DFT results

Hf2Ge (I4/mcm) (uniaxial strain ∥ [110]: -1.5%) was studied in r²SCAN (remark: doubtful), where its density of states N(E) averaged over approximately EF ± 0.2 eV equals 0.360 states/eV per atom. Zr2Fe2Cu (C2/c) was studied in HSE, where its volume equals 15.4 Å³/atom. Within MVS, Y2Zr2BiSb (I4mm) is found to have a density of states N(E) averaged over approximately EF ± 0.4 eV of 0.873 states/eV per atom. KNaNb2O6 (Amm2) was studied in SCAN0, where its theoretical band gap equals 4.61 eV. Within mBJ, SnGe2SeTe2 (Cm) (uniaxial strain ∥ [010]: +0.75%) is found to have a theoretical smallest direct gap of 0.694 eV. Sr2Cu2BiSb (P-4m2) (keeping the Ca2Cu2BiSb lattice) was studied in r²SCAN, where its C33 equals 164.9 GPa, its C44 equals 23.25 GPa, its Poisson's ratio from the Hill-averaged bulk and shear moduli equals 0.308, its polycrystalline longitudinal elastic wave velocity vl equals 4.146 km/s, its transverse elastic wave velocity in the polycrystal equals 2.183 km/s and its Debye temperature ΘD from the average sound velocity equals 253.3 K. Ta3MgN (Cmcm) was studied in r²SCAN, where its density of states N(E) averaged over approximately EF ± 0.2 eV equals 0.301 states/eV per atom. corundum-type V2O3 (R-3c) (+1% biaxial strain parallel to (11-20)) was studied in GGA-PBEsol (remark: doubtful), where its optical constant n at 193 nm equals 2.392. Within r²SCAN, FePt6Ni (P4/mmm) is found to have a magnetic moment of 0.00 μB per atom. Within LDA, ZrSeTe (P3m1) is found to have a density of states N(E) averaged over approximately EF ± 0.2 eV of 0.235 states/eV per atom and an average vF of 3.613 10⁵ m/s. Within r2SCAN+rVV10, GeBi2Se2Te2 (R-3m) is found to have a theoretical band gap of 0.00 eV. Mn2Au3 (I4/mmm) (+1% biaxial strain in the (001) plane) was studied in TM, where its magnetic moment equals 1.63 μB per atom. CoLi7 (Fm-3m) was studied in GGA-PBEsol (remark: not the ground state), where its K0 equals 20 GPa. C26H17F2NO4 (P-1) (P = 6 GPa) was studied in SevenNet-0+D3(BJ) (machine-learned potential), where its lowest optical phonon frequency at Γ (imaginary shown as negative) equals 56.20 cm^-1. Be4FeGe (F-43m) was studied in GGA-PBEsol, where its E_form equals -0.12 eV atom⁻¹. TiTaNb2W4 (C2/m) was studied in PET-OMat-S (machine-learned potential), where its E_form equals -0.02 eV atom⁻¹. Within optPBE-vdW, Ta2V4FeIr (Pm) (uniaxial strain ∥ [010]: -0.5%) is found to have a density of states N(E) averaged over approximately EF ± 0.2 eV of 0.720 states/eV per atom. Ca2TaPt4Si3 (P-4m2) was studied in HSE, where its C33 equals 237.6 GPa, its C44 equals 62.15 GPa, its Poisson's ratio from the Hill-averaged bulk and shear moduli equals 0.375, its polycrystalline longitudinal elastic wave velocity vl equals 4.370 km/s, its transverse elastic wave velocity in the polycrystal equals 1.952 km/s and its Debye temperature ΘD from the average sound velocity equals 250.8 K. Sc2Fe2CoAl (C2/m) (+1% biaxial strain parallel to (100)) was studied in r²SCAN, where its density of states N(E) averaged over approximately EF ± 0.2 eV equals 0.619 states/eV per atom, its spin polarisation near the Fermi level equals -7.27 % and its highest spin magnetic moment among all atomic sites equals 2.215 μ_B. Sr2PbB3P3O15 (C2) (+1% uniaxial strain along [100]) was studied in GGA-PBEsol (remark: doubtful), where its hole effective mass (harmonic mean over directions) equals 1.621 mₑ. Within r²SCAN, CuC2N3 (Cmcm) is found to have a median of the energy distribution of optical transitions of 5.556 eV. MnPdN2 (I-42d) was studied in GGA-PBEsol, where its E_form equals 0.00 eV atom⁻¹. Within GGA-PBEsol, Sr2TiMoO6 (Fm-3m) is found to have a K0 of 192 GPa. Within r²SCAN, Ba2Pt3CuSn4 (P-4m2) is found to have a length of lattice vector a of 4.751 angstrom, a c-axis lattice parameter of 10.68 angstrom, a ρ_calc of 9.638 g/cc, a nearest-neighbor distance averaged over all atoms of 2.875 angstrom, a minimum first-shell distance around Ba of 3.533 angstrom and a longest center-to-vertex distance in the Ba coordination polyhedron of 4.056 angstrom. Within r²SCAN, Ba2MoWO8 (I-4) is found to have a volume of 16.8 Å³/atom. Within LDA, YO2 (P42/mnm) (remark: doubtful: it includes the strain energy of another functional's geometry) is found to have an E_form of -2.80 eV atom⁻¹. Within SCAN+rVV10, Mg6Co2Ag (P-3m1) is found to have a density of states N(E) averaged over approximately EF ± 0.2 eV of 0.358 states/eV per atom, a spin polarisation near the Fermi level of -21.29 % and a highest spin magnetic moment among all atomic sites of 1.765 μ_B. TlInCl6 (C2) (-1.2% biaxial strain in the (001) plane) was studied in rSCAN, where its theoretical band gap equals 3.05 eV. Within GGA-PBEsol, TaMoCN (P3m1) (P3m1-type order, 19% pairs of dissimilar atoms) is found to have a volume of 10.5 Å³/atom. Li3SbTe4 (Cmmm) was studied in GGA-PBEsol, where its density of states N(E) averaged over approximately EF ± 0.2 eV equals 0.212 states/eV per atom. NaAuO2 (Cmcm) (+2% uniaxial strain along [010]) was studied in AM05, where its volume equals 15.6 Å³/atom. Within r²SCAN, KAuH2S2 (Pm) is found to have an E_form of -0.43 eV atom⁻¹.